Task: estimate the GGA-PBEsol result for ordered In0.5Al1.5O3 in Cm (remark: doubtful: it includes the strain energy of another functional's geometry).
Answer: formation energy from the elements -2.58 eV/atom

Task: estimate the GGA-PBE result for W3VS4Se4 in P3m1 (remark: doubtful: it includes the strain energy of another functional's geometry).
Answer: formation energy from the elements -0.71 eV/atom

Q: What does vdW-DF give for ordered Hf0.25Zr0.25Ti0.5Si in Pmmm (remark: doubtful: it includes the strain energy of another functional's geometry)?
A: The formation energy from the elements is -0.36 eV/atom.

Task: estimate the GGA-PBE result for CaCrO2 in P4/mmm.
Answer: formation energy from the elements -2.25 eV/atom

Experimentally, SiO2 (α) has a formation enthalpy of -910.7 kJ/mol (single crystal, 298.15 K, calorimetry).
Q: What does GGA-PBEsol give for silica in P1?
A: The formation energy from the elements is -2.85 eV/atom.

Task: estimate the PET-OMAD-S (machine-learned potential) result for β-PdBi2 (remark: doubtful: it includes the strain energy of another functional's geometry).
Answer: formation energy from the elements -0.23 eV/atom

Experiment gives Co3Nb (phase not stated) a formation enthalpy of -14.1 kcal/mol (298 K).
Q: What does MACE-MPA-0 (machine-learned potential) give for gamma′-Co3Nb?
A: The formation energy from the elements is -0.15 eV/atom.

Task: estimate the GGA-PBEsol result for ZrNbO4 in P-4m2.
Answer: formation energy from the elements -2.99 eV/atom